DFT results

crystal	space group	case	theory	remark	result	experiment
CoSi3P3	P21	(100) surface, ending in half a plane of Si over 2 P, Si and Si, from the bulk band edges	DFT-r2SCAN	-	ionization energy 5.52 eV	-
GdScS3	Pnma	(1 0 0) slab, top layer 2 S, then Gd	DFT-r2SCAN	-	tensile surface stress averaged over directions 0.6 N/m	-
ilmenite-type MgSnO3	R-3	Mg_{i}	DFT-HSE06	further charges may be stable	transition level above valence band (+2/+1) 4.33 eV; transition level below conduction band (+2/+1) 0.18 eV; transition level above valence band (+1/0) 4.47 eV; transition level below conduction band (+1/0) 0.04 eV	-
B2 HoAu	-	(1 0 0) slab, top layer Ho, then Au and, on the other side, top layer Au, then Ho	DFT-r2SCAN	-	mean surface energy 1.44 J/m²; mean tensile surface stress averaged over directions 0.4 N/m	-
LiSCN	Pnma	(1 1 1) slab, top layer half a layer of N, then C	DFT-r2SCAN	-	surface energy 0.18 J/m2	-
Nb4Fe2N	Fd-3m	(1 0 0) slab, top layer half a layer of Nb, then Nb	DFT-r2SCAN	-	work function 3.44 eV	-
Cu2BeGeTe4	I-4	(001) surface, ending in half a plane of CuGe over 2 Te, from the bulk band edges	DFT-HSE06	-	electron affinity 4.12 eV	-
Gd3Al5O12	Ia-3d	(110) surface, ending in half a plane of Al over O	DFT-r2SCAN	-	moment within spheres of topmost atoms (Gd) 6.79 μB	-
Pd3In	Pm-3m	(1 0 0) slab, top layer 2 Pd, then PdIn	DFT-r2SCAN	-	work function 4.85 eV	-
Li2CuO2	C2/m	(100) surface, ending in Li over O, from the bulk band edges	DFT-HSE06	-	electron affinity 1.69 eV	-
MgCuP	Pnma	neutral P vacancy, P-rich	DFT-r2SCAN	-	unrelaxed formation energy 3.03 eV; change of net moment 1 μB	-
Sr2CoWO6	P21/c	(1 0 -1) slab, top layer O, then O and O, from the bulk band edges	r2SCAN+U	-	electron affinity 3.29 eV	-
ferroelectric LiNbO3	R3c	Ga_{Li}	DFT-HSE06	further charges may be stable	emission width at 300 K (hole capture at charge +1) 0.59 eV	-
Sr2Bi2O7	Imma	self-localized electron	DFT-r2SCAN	no self-trapped carrier was found	trapping energy 0.00 eV	-
zinc blende GaN	F-43m	S_{N}	r2SCAN with HSE06 band edges	-	transition level above valence band (+1/0) 2.98 eV; transition level below conduction band (+1/0) 0.02 eV	GaN (P63mc): defect level below the conduction band = 59 meV (for S, donor, S on N site, near sulfide-treated surface), defect level below the conduction band = 48 meV (for S, donor, S-implanted and annealed, uncertainty 10 meV, temperature-dependent Hall)
Zr5CuSn3	P63/mcm	(10-10) slab, top layer Sn, then Zr	DFT-r2SCAN	-	tensile surface stress averaged over directions 2.8 N/m	-